First-principles data

Task: estimate the HISS + one-dimensional multiphonon theory with HSE06 coupling result for Mg replacing Al ($\mathrm{Mg_{Al}}$) in wurtzite AlN [#186] (spin-polarized, total moment 1 μB at charge state 0 and 0 μB at charge state -1) (remark: from an extrapolated curve; near or past the s-wave limit, so it only shows fast capture; such values missed their lab check badly, and real capture can be far faster).
Answer: direct multiphonon capture cross-section at 300 K (hole capture at charge -1) 1.5e-12 cm²

Task: estimate the HSE06 on r2SCAN geometries result for an O atom (bonded to 1 Ga and 2 Zn at 1.83 to 1.92 Å) in amorphous gallium zinc oxide with an atomic Ga:Zn ratio of 1:1 (melt-quench model no. 7, without defects) (remark: such values missed their lab check; a learned potential made the glass).
Answer: quadrupole coupling C_Q of ¹⁷O 5.36 MHz